Calculated properties

Within rev-vdW-DF2, Ti(N(CH3)2)2NCl adsorbed on N/Ti-terminated TiN(100) is found to have a d(Ti_ads–N_surf), shortest of 1.97 Å, a minimum Ti(ads)-Ti(surf) bond distance of 2.77 Å, a d(N_ads–Ti_surf), shortest of 1.83 Å, a d(Cl_ads–Ti_surf), shortest of 2.56 Å, a max. Ti-N bond length (adsorbate) of 2.19 Å and an intra-adsorbate C–N bond length of 1.47 Å.